Q: What does hybrid DFT (HSE06) give for an As substitutional on O (AsO) in α-beryllia?
A: The nearest-neighbour As–Be distance, charge state +1 is 2.03 Å, the off-center distance of the As dopant, charge state +1 is 0.07 Å, the nearest-neighbour As–Be distance, charge state 0 is 2.00 Å, the off-center distance of the As dopant, charge state 0 is 0.07 Å, the nearest-neighbour As–Be distance, charge state -1 is 1.96 Å and the off-center distance of the As dopant, charge state -1 is 0.01 Å.